Calculated properties

Formula & Space group & Method & Remark & Result \\
\hline
Cr$_{5}$Cs$_{12}$F$_{7}$O$_{16}$ & C2 & r2SCAN+U & the magnetic order is undecided & largest atomic moment 2.42 μB; magnetisation 0.04 T; lead of parallel spins over the best other order 0.0 meV per magnetic atom \\
Ni2O(PO4) & I41/amd & PBE & - & bulk modulus 164 GPa \\